Simulation summary

We ran DFT-r2SCAN on a (201) slab of B20 RuGe (P2_13) and found that its surface energy γ is 1.9 J/m².

We ran DFT-r2SCAN on Ni2IrPt2 (P2/m) and found that its largest atom-resolved magnetic moment is 1.03 μ_B, its magnetization is 0.51 T, its magnitude of the spin polarisation of the Fermi-level density of states is 39 % and its ferromagnetic stabilization energy relative to the lowest competing magnetic order is 25 meV per magnetic atom.

When silver zinc tin sulfide (Pm) is calculated with r2SCAN+rVV10, the net spin moment is 0.0 Bohr magnetons per atom.

When HfOSe (P2_13) is calculated with r2SCAN+rVV10, the D_calc is 9.38 g/cm³, the ΔE vs. competing phases is 46 meV per atom and the cohesive energy of the solid is 6.74 eV atom⁻¹.

When Cd2Sn7Te10 (R3m) is calculated with DFT-r2SCAN, the calculated band-gap energy is 0.0 eV.

When Y4As2S3 (P-3m1) is calculated with r2SCAN+rVV10, the G is 22 GPa and the E is 56 GPa.

We ran DFT-HSE06 on SnIn2ZnN4 (Pmn2_1) and found that its net spin moment is 0.0 Bohr magnetons per atom.

We ran DFT-r2SCAN on a (100) slab of Cu2BaP4 (Fddd) and found that its WF is 4.1 eV.